First-principles data

According to r2SCAN+rVV10, the reaction Ge-H* + MgCp2 → Ge-C5H5* + MgH(C5H5) (ligand's swap with surface hydrogen) on H-saturated Ge(100)-(2×1) dimer surface, one H per dimer atom (1.28 nm² surface cell) (remark: not checked against measurements; no saddle was found) has an activation energy from the adsorbed state of 1.85 eV and a maximum uphill energy along the full pathway through desorption, from any state to any later one of 1.85 eV. According to RPBE//r2SCAN+rVV10, the reaction WF6 → WF5* + F* (dissociative adsorption) on clean GaN(10-10) (0.99 nm² surface cell) (remark: r2SCAN+rVV10 missed its lab check on barriers; a higher saddle may lie on the way; the saddle covers only a later part of the step) has an activation energy from the adsorbed state of -0.02 eV and a transition state energy with respect to the isolated reactants of -0.76 eV. At the RPBE//r2SCAN+rVV10 level, the etch step (*O)SiF3 + HF(g) + MeOH(g) → *OH + CH3OH(g) + SiF4(g) (HF breaking the last Si-O back bond, with MeOH as the proton's relay; once the site has reacted with 1 HF) on SiO<sub>2</sub>(0001) (α-quartz, 9.7 geminal SiOH/nm²) (1.44 nm² surface cell) (remark: r2SCAN+rVV10 missed its lab check on barriers) shows an activation energy from the adsorbed state of 2.09 eV, a barrier height relative to the separated reactants of 1.33 eV, a transition-state energy relative to the adsorbed products of 1.74 eV and a largest forward energy span between any two states of the reaction profile, including desorption of 2.09 eV. According to rev-vdW-DF2//r2SCAN+rVV10, the ligand transfer F* + Al(CH3)3 → CH3* + AlF(CH3)2, which hands CH3 to a top Al atom (originally bonded to 2 O and 2 F; already with 2 CH3 in place of as many F) on fluorinated α-Al2O3(0001), with 10.2 F per nm² (1.37 nm² cell) (remark: r2SCAN+rVV10 missed its lab check on barriers; a lower path may exist; the barrier may be largely the molecule's release from another site; the starting surface has a lower form) has an activation energy from the adsorbed state of 1.86 eV, a TS energy relative to separated reactants of 0.97 eV and an E<sub>TS</sub> − E<sub>products</sub>(ads) of 0.19 eV. According to r2SCAN+rVV10, the etch step (*Si)2(*SiCl)SiCl + Cl(g) → (*Si)(*SiCl)SiCl2 + *Si• (Cl• breaking the Si-Si back bond) on Si(100)-(2×1) surface with every surface dimer terminated by one Cl per atom (1.18 nm² surface cell) (remark: this method missed its lab check on barriers; no saddle was found; semilocal DFT tends to lower or remove radicals' barriers; the barrier from the intact adsorbed state is unknown) has an activation barrier relative to the initial state of 0.00 eV. According to rev-vdW-DF2//r2SCAN+rVV10, the reaction PH3(g) → PH2* + H* (dissociative adsorption) at two neighbouring top atoms (bare C and bare C) on otherwise H-covered 4H-SiC(000-1) (0.98 nm² cell) (remark: r2SCAN+rVV10 missed its lab check on barriers; a spin crossing wasn't calculated) has an activation energy from the adsorbed state of -0.01 eV, a transition state energy with respect to the isolated reactants of -1.71 eV and a reverse barrier of 2.29 eV. According to RPBE//r2SCAN+rVV10, the etch step *Zn + *OH + HF(g) + HF(g) → *Zn-F + HF(g) + H2O(g) (HF turning OH into H2O, with a second HF as the proton's relay) on hydroxylated wurtzite ZnO(10-10), with 3.0 terminal OH, 3.0 bridging OH and 3.0 H2O per nm² (1.34 nm² surface cell) (remark: not checked against measurements; a barrierless path may exist; a higher saddle may lie on the way; the saddle covers only a later part of the step) has an energy barrier measured from the path's initial state of 0.02 eV, a barrier height relative to the separated reactants of -0.69 eV and a largest forward energy span between any two states of the reaction profile, including desorption of 0.66 eV. At the r2SCAN+rVV10 level, the etch step (*Ge)2(*GeH)Si(OH) + HF(g) → (*Ge)2SiF(OH) + *GeH2 (HF breaking the Si-Ge dimer bond) on Si0.5Ge0.5(100), with OH on each dimer's Si and H on its Ge, on alternate sides of the row (at the Si that starts bonded to O at 1.66, Ge at 2.39, Ge at 2.39 and Ge at 2.46 Å, whose 2.46 Å bond breaks, 1.22 nm² cell) (remark: this method missed its lab check on barriers; one random arrangement of the alloy) shows an activation energy from the adsorbed state of 1.61 eV, a barrier height relative to the separated reactants of 0.95 eV and a reverse barrier of 2.41 eV.